DFT results

Within rev-vdW-DF2//r²SCAN+rVV10, the reaction O-Co(C5H5)* + N2H4 → O-Co(NHNH2)* + CpH (co-reactant's ligand exchange; following O-H* + CoCp2 → O-Co(C5H5)* + CpH; the grafted Co is bonded to one O and one OH of the surface) on SiO$_2$(101) surface (α-cristobalite) bearing 4.9 OH/nm² as single silanols (1.63 nm² supercell) (remark: r2SCAN+rVV10 missed its lab check on barriers; a lower path may exist; a spin crossing wasn't calculated; the reference surface isn't in its lowest form) is found to have an activation energy from the adsorbed state of 1.34 eV and an E$_b$,rev referenced to the adsorbed products of 0.67 eV.